Computed values

p(2×2)-O/Ir(111) (0.25 ML, fcc hollow), Si atom (bonded to F and 3 C) of intact adsorbed SiMe3F, at a coverage of 0.98/nm²
functional: r2SCAN ΔSCF on r2SCAN+rVV10 geometries
remark: not checked against measurements
initial-state part of the Si 2p3/2 shift (relative to Si bonded to F and 3 C in gaseous SiMe3F, after adding the adsorbate-free surface's work function): 1.19 eV